## NbTe4 [P4/ncc], (110) face, outermost layer 2 Te, subsurface Te
r2SCAN+rVV10 results
surface energy γ: 0.28 J/m^2

## SrPdIn [Pnma], (001) face, outermost layer Sr, subsurface Pd
r²SCAN results
Δz of surface Sr (positive away from the slab center): 0.07 Å